Calculated properties

Ti2NbSi2 (space group P4/mbm) was studied in AM05, where its V/N equals 15.0 Å3/atom.
Within r2SCAN meta-GGA, HfAuCd2 (space group F-43m, cubic) is found to have a lowest optical phonon frequency at Γ (imaginary shown as negative) of 87.84 cm^-1.
Within SevenNet-l3i5+D3(BJ) (machine-learned potential), GdSF (space group P4/nmm) (remark: without LO-TO splitting) is found to have a maximum zone-center phonon frequency (no LO-TO splitting) of 357 cm^-1.
Within M06, BeZnTeSe (space group Pmc21) is found to have a calculated VBM–CBM gap of 3.22 eV.
Ag4TiTe3S (space group Cm, monoclinic) was studied in mBJ, where its calculated VBM–CBM gap equals 1.20 eV.
Within DFT (PBEsol), RbLiSO4 (space group F-43m) is found to have a ν_VRH of 0.345, a longitudinal sound velocity vl (polycrystalline) of 4.717 km/s, a transverse acoustic velocity vT in polycrystalline form of 2.293 km/s and a ΘD (elastic) of 302.0 K.
Within DFT (PBEsol), Ru2Cu (space group I4/mmm, tetragonal) (on the lattice of Ru2Pt) is found to have a DOS within ~0.2 eV of EF of 0.919 states/eV per atom, an avg. Fermi velocity vF of 4.759 10⁵ m/s, a free-carrier plasma energy averaged over all directions of 6.749 eV, a Drude ħω_p (ab-plane component) of 7.342 eV, an intraband plasma frequency ωp (E ∥ c) of 5.370 eV and a ⟨ρλ⟩ (orientational average) of 5.896 10⁻¹⁶ Ω m².
SrPb2Br5Cl (space group Cm, monoclinic) was studied in PBEsol+D3(BJ) (remark: doubtful: it includes the strain energy of another functional's geometry), where its formation energy per atom equals -1.56 eV/atom.
Within GAM, HfTi2GeO8 (space group Cmm2, orthorhombic) (remark: doubtful: it includes the strain energy of another functional's geometry) is found to have a formation energy per atom of -2.37 eV/atom.
Cd2Zr3O8 (space group C2/m, monoclinic) (-2.4% uniaxial strain along [001], other dimensions held) was studied in DFT (PBEsol), where its strain energy equals 6.397 meV per atom and its uniaxial normal stress (compression negative) equals -6.142 GPa.
Ta5Ru (space group C2/m, monoclinic) was studied in HSE06 hybrid DFT, where its lowest optical phonon frequency at Γ (imaginary shown as negative) equals 121.2 cm^-1.
Within PBEsol+SOC, Sr2Ag2NiO2Se2 (space group I4/mmm, tetragonal) is found to have a magnetization M of 0.07 μB per atom.
Within AM05, Y2HfAs3 (space group P-3m1, trigonal) (on the lattice of Y2HfP3) is found to have a DOS within ~0.2 eV of EF of 0.263 states/eV per atom.
PdAg2Ga (space group Fmmm, orthorhombic) was studied in HISS, where its V/N equals 16.4 Å3/atom.
TiVSi2 (space group Pmc21, orthorhombic) was studied in DFT (PBEsol), where its lowest optical phonon frequency at Γ (imaginary shown as negative) equals 174.3 cm^-1, its λe-ph equals 0.520 and its electron mean free path (EMFP) at room temperature equals 2.552 nm.
Within vdW-DF3-opt2, MgPb2Zn2Se5 (space group I-4m2, tetragonal) is found to have an electron effective mass m* of 1.39 m0.
Within PET-OMAD-S (machine-learned potential), TaNb5In2 (space group I4/mmm, tetragonal) is found to have a Hill-averaged shear modulus GH of 56.97 GPa, a modulus of elasticity (Hill average) of 150.9 GPa, a stiffness matrix element C11 of 241.3 GPa, a stiffness matrix element C12 of 89.66 GPa, a stiffness matrix element C13 of 108.5 GPa and a stiffness matrix element C33 of 196.6 GPa.
Ti3Rh2Pt (space group P4/mmm) was studied in r2SCAN meta-GGA, where its V/N equals 14.9 Å3/atom.
Ta2MoSe4Te2 (space group P3m1, trigonal) (-3.6% uniaxial strain along [11-20], other dimensions held) was studied in HISS, where its DOS within ~0.2 eV of EF equals 0.506 states/eV per atom.
Ba2RuInO6 (space group Fm-3m, cubic) (+0.5% biaxial strain in the (111) plane) was studied in r2SCAN meta-GGA (remark: not the ground state), where its magnetization M equals 0.30 μB per atom.
Within HISS, SrMgPd2Zn2 (space group P-3m1) is found to have a V/N of 20.7 Å3/atom.
Hf2N2Se (space group P-3m1, trigonal) was studied in DFT (PBEsol), where its calculated direct band gap equals 1.750 eV.
Bi2InTe2Se2Cl (space group Cm) was studied in PET-MAD-S 1.6 (machine-learned potential) (remark: doubtful: this method may have relaxed the cell to another structure than the given one), where its V/N equals 30.6 Å3/atom.
Al4NPAs2 (space group P-4m2) (on the lattice of Ga4NPAs2) was studied in TASK, where its calculated VBM–CBM gap equals 1.57 eV.
Within r2SCAN+D3(BJ), HfSeTe (space group P3m1, trigonal) (+3% biaxial strain in the (0001) plane) is found to have an a-axis lattice constant of 3.978 Å, a lattice constant c of 6.416 Å, a density ρ of 7.271 g cm⁻³, a mean distance to the closest neighbouring atom of 2.764 Å, a d_min(Hf–first shell) of 2.693 Å and a longest Hf bond length in the first coordination shell of 2.907 Å.
As measured, unstrained CuInS2 (chalcopyrite, I-42d) has a band gap of 1.5 eV. Within DFT (PBEsol), CuAu-ordered copper indium sulfide (space group P-4m2, tetragonal) (+0.5% biaxial strain in the (001) plane) is found to have a calculated VBM–CBM gap of 0.00 eV.
In3Al2N4Sb (space group R3m, rhombohedral) was studied in optB88-vdW, where its V/N equals 17.0 Å3/atom.
Within r2SCAN meta-GGA, Na2BF5 (space group I41/amd, tetragonal) is found to have a static dielectric constant κ of 3.9.
Within BEEF-vdW, Au2ZnSnS3Te (space group Cm, monoclinic) is found to have a DOS within ~0.2 eV of EF of 0.218 states/eV per atom.
In5Sn (space group C2/m, monoclinic) was studied in HSE06 hybrid DFT, where its V/N equals 26.8 Å3/atom.
Sc5Nb2O12 (space group C2/m, monoclinic) (-1.5% biaxial strain in the (100) plane) was studied in HSE06 hybrid DFT, where its calculated VBM–CBM gap equals 0.00 eV.
Within r2SCAN meta-GGA, CaCdZn2S4 (space group Amm2, orthorhombic) (-0.75% uniaxial strain along [100]) is found to have a static dielectric constant κ of 8.5.